Computed values

Q: What does WC give for HfTiN2O (I4mm, no. 107) (remark: doubtful)?
A: The direction-averaged hole mass mh (harmonic mean) is 0.527 m_e.

Q: What does r2SCAN meta-GGA give for BeZnSnPbP4 (I-4, no. 82)?
A: The direction-averaged hole mass mh (harmonic mean) is 0.165 m_e.

Task: estimate the rVV10 result for NaAlP2Se4S2 (P1, no. 1).
Answer: direction-averaged hole mass mh (harmonic mean) 1.016 m_e, polycrystalline shear modulus in the Voigt-Reuss-Hill approximation 14.41 GPa, Young's modulus E in the Hill approximation 36.73 GPa, highest zone-center phonon frequency of the computed cell 494.6 cm⁻¹, energy of mixing ΔE_mix (reference states: NaAlP2Se6 and NaAlP2S6, both in space group C2) 6.025 meV per atom and Poisson's ratio (Hill) 0.274

Task: estimate the rSCAN result for NaTaN2 (R-3m, no. 166).
Answer: direction-averaged hole mass mh (harmonic mean) 0.363 m_e